Calculated properties

At the HISS level, the vacancy–Nb complex (v_O–Nb_Hf) in baddeleyite-type HfO2 (3-coordinate O site, mean O–Hf bond length 2.08 Å, spin-only moments 1 μB (charge -2) and 2 μB (charge -3), charge -2 in a higher-lying local minimum) (remark: a lower electronic state was found; the spin is unsure; the carrier changes its orbital on the way; such barriers missed their lab check, and real ones can be far lower) shows a classical e⁻ capture barrier (CCD curve crossing, q_initial = -2) of 0.05 eV and a Marcus activation energy for electron capture by the defect in charge state -2 of 0.04 eV.
According to HISS, the Ag interstitial in quartz (SiO2) (space group P3221) (overall spin moment 0 μB when the defect charge is +1, 1 μB when it is 0) (remark: one charge is never the lowest (negative U); one vibration describes it poorly; from an extrapolated curve; such barriers missed their lab check, and real ones can be far lower) has a classical e⁻ capture barrier (CCD curve crossing, q_initial = +1) of 0.14 eV.
According to HSE06 hybrid DFT, a missing O atom in monoclinic HfZrO4 (space group Pc) (O site, 2 Hf + 1 Zr neighbours at a mean 2.11 Å, net moment 0 μB at charge +2 and 1 μB at charge +1) (remark: the host also self-traps holes; such barriers missed their lab check, and real ones can be far lower) has a classical barrier to hole trapping by the defect in charge state +1, from configuration-coordinate curves of 1.75 eV and a non-radiative hole-capture barrier by Marcus theory, starting from charge state +1 of 1.44 eV.
According to r2SCAN meta-GGA, a vacancy of Si next to interstitial H in diamond cubic Si (space group Fd-3m) (net spin 1 μB at charge 0 and 2 μB at charge -1) (remark: the spin is unsure; the carrier changes its orbital on the way; from an extrapolated curve; such barriers missed their lab check, and real ones can be far lower) has a classical e⁻ capture barrier (CCD curve crossing, q_initial = 0) of 0.00 eV and a classical barrier to hole trapping by the defect in charge state -1, from configuration-coordinate curves of 0.31 eV.
At the DD-r2SCAN level, As replacing O in beta-Ga2O3 (4-coordinate O site, mean O–Ga bond length 2.01 Å, spin-only moments 0 μB (charge +3) and 1 μB (charge +2), charge +2 in a higher-lying local minimum) (remark: it has rearranged away from the named sites; one charge is never the lowest (negative U); the carrier changes its orbital on the way; the host also self-traps holes; such barriers missed their lab check, and real ones can be far lower) shows a classical barrier to hole trapping by the defect in charge state +2, from configuration-coordinate curves of 0.93 eV.
According to HISS, the vacancy–N complex (v_O–N_O) in monoclinic InGaZnO4 (space group P2/m) (ordered cations, O-site coordination 2 Ga + 2 Zn (2.03 Å mean) and 3 In + 1 Zn (2.12 Å mean), magnetic moment 1 μB at charge +2 and 0 μB at charge +1, metastable structure in charge state +1) (remark: the pair isn't bound at some charges; such barriers missed their lab check, and real ones can be far lower) has a classical e⁻ capture barrier (CCD curve crossing, q_initial = +2) of 0.15 eV, a Marcus activation energy for electron capture by the defect in charge state +2 of 0.09 eV, a classical barrier to hole trapping by the defect in charge state +1, from configuration-coordinate curves of 0.22 eV and a non-radiative hole-capture barrier by Marcus theory, starting from charge state +1 of 0.19 eV.
According to DD-r2SCAN, the vacancy–B complex (v_Ga–B_Ga) in GaN (overall spin moment 2 μB when the defect charge is -1, 1 μB when it is -2) (remark: from an extrapolated curve; such barriers missed their lab check, and real ones can be far lower) has a classical e⁻ capture barrier (CCD curve crossing, q_initial = -1) of 0.30 eV and a classical barrier to hole trapping by the defect in charge state -2, from configuration-coordinate curves of 1.31 eV.
According to HISS, Si replacing Al in AlN (overall spin moment 1 μB when the defect charge is 0, 0 μB when it is -1) (remark: one charge is never the lowest (negative U); such barriers missed their lab check, and real ones can be far lower) has a classical e⁻ capture barrier (CCD curve crossing, q_initial = 0) of 0.22 eV, a Marcus activation energy for electron capture by the defect in charge state 0 of 0.18 eV and a non-radiative hole-capture barrier by Marcus theory, starting from charge state -1 of 2.37 eV.
According to r2SCAN meta-GGA, Os replacing Zr in monoclinic ZrO2 (space group P21/c) (overall spin moment 2 μB when the defect charge is +2, 3 μB when it is +1) (remark: a lower electronic state was found; the carrier changes its orbital on the way; the host also self-traps holes; from an extrapolated curve; such barriers missed their lab check, and real ones can be far lower) has a classical barrier to hole trapping by the defect in charge state +1, from configuration-coordinate curves of 0.02 eV.
At the HISS level, the H interstitial in β-Si3N4 (net spin moment: 0 μB for charge +1, 1 μB for charge 0, metastable defect configuration for charge 0) (remark: one charge is never the lowest (negative U); such barriers missed their lab check, and real ones can be far lower) shows a classical barrier to hole trapping by the defect in charge state 0, from configuration-coordinate curves of 1.98 eV.
At the DD-r2SCAN level, Mg on Si's site in 4H-SiC (space group P63mc) (on the quasi-cubic site of Si, net spin 3 μB at charge +1 and 2 μB at charge 0) (remark: from an extrapolated curve; such barriers missed their lab check, and real ones can be far lower) shows a classical barrier to hole trapping by the defect in charge state 0, from configuration-coordinate curves of 0.02 eV.
According to HSE06 hybrid DFT, a missing N atom in sinoite (Si2N2O) (overall spin moment 1 μB when the defect charge is 0, 0 μB when it is -1) (remark: the same atoms are lower as another defect; such barriers missed their lab check, and real ones can be far lower) has a classical e⁻ capture barrier (CCD curve crossing, q_initial = 0) of 0.70 eV, a Marcus activation energy for electron capture by the defect in charge state 0 of 0.63 eV, a classical barrier to hole trapping by the defect in charge state -1, from configuration-coordinate curves of 1.67 eV and a non-radiative hole-capture barrier by Marcus theory, starting from charge state -1 of 1.09 eV.
At the HSE06 hybrid DFT level, P replacing O in MgO (overall spin moment 1 μB when the defect charge is 0, 0 μB when it is -1) (remark: the carrier changes its orbital on the way; from an extrapolated curve; such barriers missed their lab check, and real ones can be far lower) shows a classical barrier to hole trapping by the defect in charge state -1, from configuration-coordinate curves of 1.03 eV.
At the r2SCAN meta-GGA level, Rh replacing Al in α-Al2O3 (overall spin moment 1 μB when the defect charge is +1, 0 μB when it is 0) (remark: from an extrapolated curve; such barriers missed their lab check, and real ones can be far lower) shows a classical barrier to hole trapping by the defect in charge state 0, from configuration-coordinate curves of 0.02 eV.
According to r2SCAN meta-GGA, substitutional Al in cubic C (space group Fd-3m) (overall spin moment 1 μB when the defect charge is 0, 0 μB when it is -1) (remark: the carrier changes its orbital on the way; from an extrapolated curve; such barriers missed their lab check, and real ones can be far lower) has a classical barrier to hole trapping by the defect in charge state -1, from configuration-coordinate curves of 1.07 eV.
At the r2SCAN meta-GGA level, Tc replacing Si in zinc-blende SiGe (alloy with ordered site occupancy, spin-only moment 1 μ_B at charge state 0, 0 μ_B at charge state -1) (remark: from an extrapolated curve; such barriers missed their lab check, and real ones can be far lower) shows a classical barrier to hole trapping by the defect in charge state -1, from configuration-coordinate curves of 0.18 eV.